{"compound": "BRh3Sc", "space_group": "#221", "method": "r²SCAN", "net magnetic moment μ [μB/atom]": 0.0}
{"compound": "FeMn3Sb4", "space_group": "#164", "method": "r²SCAN", "net magnetic moment μ [μB/atom]": 1.7}
{"compound": "AuBa2LaO6", "space_group": "#12", "method": "r²SCAN", "net magnetic moment μ [μB/atom]": 0.0}
{"compound": "FHfN", "space_group": "#129", "method": "vdW-DF-cx", "net magnetic moment μ [μB/atom]": 0.0}
{"compound": "Ba2N3P", "space_group": "#63", "method": "r²SCAN", "net magnetic moment μ [μB/atom]": 0.0}
{"compound": "ordered Zr0.5Ti0.5Re", "space_group": "#225", "method": "r²SCAN", "net magnetic moment μ [μB/atom]": 0.0}
{"compound": "GeLa2MnO6", "space_group": "#148", "method": "r2SCAN+U", "net magnetic moment μ [μB/atom]": 0.0}
{"compound": "CoLi2O8W2", "space_group": "#2", "method": "r2SCAN+U", "net magnetic moment μ [μB/atom]": 0.0}